Computed values

monoclinic Na2BaSiO4 (P21/m)
functional: r2SCAN meta-GGA
ρ: 3.96 g cm⁻³
E_hull (compound itself excluded from the hull): 21 meV per atom
E_coh: 5.22 eV atom⁻¹

orthorhombic Ta3B (Cmcm)
functional: r2SCAN meta-GGA
heat of formation: -0.4 eV atom⁻¹

rhombohedral ScTh2N3Se (R3m)
functional: HSE06 hybrid DFT
computed bandgap energy: 2.1 eV

CaPd3Ti4O12 (Im-3)
functional: r2SCAN meta-GGA
magnetization M: 0.0 μB/atom